Calculated properties

r2SCAN ΔSCF on r2SCAN+rVV10 geometries run on hydroxyl-terminated alpha-Al2O3(1-102) with 4.1 terminal and 4.1 bridging OH groups per square nanometer, Cl atom (bonded to Al of the surface; accepting 2 H bonds from O) of reacted SiH2Cl2 (split into ClH2Si (on O) and Cl (on Al)), coverage 0.82 × 10¹⁴ cm⁻² (remark: its lab check passed, but had no case like this; other products may be lower) finished: Cl 2p3/2 core-level binding energy (CLBE, from the surface's pre-adsorption vacuum level, aligned to one measured peak) = 203.90 eV